{"formula": "Bi2CaO6 (11-20)", "sg": "No. 162", "case": "11.1 Å film", "xc": "PBEsol", "surface energy per unit area [J/m²]": 1.06}
{"formula": "anti-Th3P4-type As3Yb4", "case": "neutral missing Yb atom, 28-atom cell", "xc": "HSE06", "DOS within ~0.4 eV of E_F [states/eV per atom]": 0.531}
{"formula": "Hf5SSe8Te", "sg": "No. 8", "case": "two-dimensional (2D) nanosheet, 1 layer", "xc": "rVV10", "valence band maximum below the vacuum level [eV]": 5.56}
{"formula": "GaO (0 0 1)", "sg": "No. 92", "case": "6.7 Å film", "xc": "PBEsol", "surface energy per unit area [J/m²]": 1.54}